Simulation summary

| Formula | Space group | lab value | Functional | E_onset (α = 10 μm⁻¹) [eV] | Reflectance R at λ = 589 nm [%] | Refractive index at 589 nm | k (589 nm) | Refractive index at 193 nm | k (193 nm) |
|---|---|---|---|---|---|---|---|---|---|
| CaO3Zr | P4/mbm | CaO3Zr (orthorhombic perovskite, Pnma): refractive index 2.06 (at 589 nm, greatest principal value) | r2SCAN meta-GGA | 4.762 | 12.82 | 2.115 | 0.000 | 2.687 | 1.063 |
| Al3Ca3O14Sn2V | P321 | - | optPBE-vdW | 2.171 | 21.32 | 2.680 | 0.287 | 1.786 | 0.631 |